[B3LYP-D4/C-PCM] the first intermediate in the aqueous cleavage of the Si-N bond of Si(NHSiH3)F2-NHSiH3 (a cluster model of silicon nitride) by HF, 3 further explicit waters, etchant at 1 mol/L, associative path; at this point: adduct: Si–N distance to the leaving group = 1.766 Å
[HSE06+rVV10 on r²SCAN+rVV10 geometries] Mg single atom on freestanding graphene with a one-hexagon pore whose 6 edge atoms are singly passivated by F (remark: the same calculation in r2SCAN+rVV10 missed its lab check; a lower state that displaces an atom of the sheet isn't counted): binding energy at the most stable site, relative to the free atom (positive = bound) = 0.80 eV, ΔE at the most stable site, relative to an adatom on the defect-free sheet = -0.63 eV
[r²SCAN+rVV10] AlCl3 on α-quartz SiO2(0001) with 9.7 geminal silanols per nm², coverage 0.70 per nm², intact: E_def(surface) = 0.57 eV, adsorbate distortion energy = 0.38 eV, interaction energy between the deformed adsorbate and the deformed surface = -2.62 eV, nonlocal dispersion component of E_ads = -0.29 eV, change in zero-point vibrational energy on adsorption = 0.03 eV, highest harmonic wavenumber of the adsorbate = 572 cm^-1
[r2SCAN] a-InGaZnO (In:Ga:Zn = 1:2:1), O atom (of a hydroxyl; neighbours Ga at 1.89 Å (which has 4 O), Ga at 2.19 Å (5 O); H at 0.999 Å; 1.0 Å from the defect) at an O vacancy holding two H (charge +2; as one H on metal and a hydroxyl; the missing O was bonded to 1 In, 2 Ga and 1 Zn; nearest metals Ga at 1.7 Å, Ga at 2.2 Å, In at 2.4 Å, Zn at 2.5 Å and Zn at 3.6 Å) (remark: such values missed their lab check; a learned potential made the glass): ¹⁷O quadrupole coupling constant (C_Q) = 5.33 MHz, electric field gradient asymmetry parameter = 0.52